Computed values

## WRhNi₂ (P4/mmm)
GGA-PBEsol results
stiffness matrix element C13: 234.4 GPa
stiffness matrix element C33: 343.8 GPa
stiffness matrix element C44: 147.1 GPa
polycrystalline Poisson's ratio ν (Hill average): 0.354
longitudinal wave speed cL in a polycrystal: 5.471 km/s
polycrystalline transverse sound velocity: 2.600 km/s

## La₂FeIr₄Sn₃ (P4̄m2)
r²SCAN results
stiffness matrix element C13: 118.4 GPa
stiffness matrix element C33: 197.6 GPa
stiffness matrix element C44: 36.12 GPa
largest atomic spin magnetic moment: 3.220 Bohr magnetons
polycrystalline Poisson's ratio ν (Hill average): 0.382
longitudinal wave speed cL in a polycrystal: 4.016 km/s

## PdCu₂Ag (P4/mmm)
HSE results
stiffness matrix element C13: 122.0 GPa
stiffness matrix element C33: 128.8 GPa
stiffness matrix element C44: 77.50 GPa
polycrystalline Poisson's ratio ν (Hill average): 0.368
longitudinal wave speed cL in a polycrystal: 4.182 km/s
polycrystalline transverse sound velocity: 1.908 km/s

## Mg2Hg2ZnTe5 (I-4m2)
GGA-PBEsol results
stiffness matrix element C13: 34.89 GPa
stiffness matrix element C33: 51.66 GPa
stiffness matrix element C44: 18.78 GPa
polycrystalline Poisson's ratio ν (Hill average): 0.345
longitudinal wave speed cL in a polycrystal: 3.193 km/s
polycrystalline transverse sound velocity: 1.552 km/s

## YZrN₂ (P4/mmm)
r²SCAN results
stiffness matrix element C13: 97.80 GPa
stiffness matrix element C33: 449.3 GPa
stiffness matrix element C44: 147.4 GPa
polycrystalline Poisson's ratio ν (Hill average): 0.210
longitudinal wave speed cL in a polycrystal: 8.004 km/s
polycrystalline transverse sound velocity: 4.850 km/s

## CsRbBr₂Cl₄ (R3̄m)
GGA-PBEsol results
stiffness matrix element C13: 4.31 GPa
stiffness matrix element C33: 34.78 GPa
stiffness matrix element C44: 5.05 GPa
polycrystalline Poisson's ratio ν (Hill average): 0.292
longitudinal wave speed cL in a polycrystal: 2.447 km/s
polycrystalline transverse sound velocity: 1.326 km/s

## SrMnAgP (P4/nmm)
GGA-PBEsol results
stiffness matrix element C13: 36.49 GPa
stiffness matrix element C33: 96.71 GPa
stiffness matrix element C44: 11.92 GPa
largest atomic spin magnetic moment: 1.504 Bohr magnetons
polycrystalline Poisson's ratio ν (Hill average): 0.330
longitudinal wave speed cL in a polycrystal: 4.266 km/s

## Co₆NiGe₄ (P3m1)
GGA-PBEsol results
stiffness matrix element C13: 105.9 GPa
stiffness matrix element C33: 301.7 GPa
stiffness matrix element C44: 57.34 GPa
largest atomic spin magnetic moment: 1.041 Bohr magnetons
polycrystalline Poisson's ratio ν (Hill average): 0.344
longitudinal wave speed cL in a polycrystal: 5.628 km/s